First-principles data

crystal & space group & case & method & mean Hf 4f7/2 core-level binding energy from core-hole calculations [eV] & site-to-site spread in Hf 4f7/2 binding energy (max − min) [eV] \\
\hline
ZnHf4Se8 & F-43m & element: Hf & r2SCAN, with a core hole & 15.60 & 0.00 \\